Calculated properties

r²SCAN predicts that an O atom (bonded to 1 In, 1 Ga and 2 Zn; 3.89 Å from the defect) at interstitial H (charge -1; as H on metal; nearest metals Ga at 1.6 Å, Zn at 1.8 Å, Zn at 2.9 Å, Zn at 3.2 Å and Zn at 3.3 Å) in amorphous InGaZnO4 (remark: such values missed their lab check; a learned potential made the glass; the structure isn't a minimum in HSE06; usually not the lowest form at this charge) has a ¹⁷O QCC (C_Q) of -1.62 MHz and a η (EFG) of 0.45.